First-principles data

At the DFT-LDA level, Ti3MoS8 (P-6m2) (remark: doubtful) shows a density of electronic states g(E) within roughly 0.4 eV on either side of the Fermi level of 0.293 states/eV per atom.
According to DFT-LDA, PbMnCl6 (Pmma) (on the lattice of PbTiCl6) (remark: doubtful) has a density of electronic states g(E) within roughly 0.4 eV on either side of the Fermi level of 0.604 states/eV per atom and a spin polarisation in the vicinity of the Fermi level of 46.86 %.
According to DFT-LDA, MgCo$_{6}$P$_{4}$ (P$\bar{6}$m2, No. 187) (uniaxially strained by +2% along [0001]) has a density of electronic states g(E) within roughly 0.4 eV on either side of the Fermi level of 0.592 states/eV per atom.
According to DFT (r2SCAN), TiZn2 (P63/mmc) (on the lattice of TiMn2) has a density of electronic states g(E) within roughly 0.4 eV on either side of the Fermi level of 0.407 states/eV per atom, a spin polarisation in the vicinity of the Fermi level of -7.02 % and a highest spin magnetic moment among all atomic sites of 1.060 Bohr magnetons.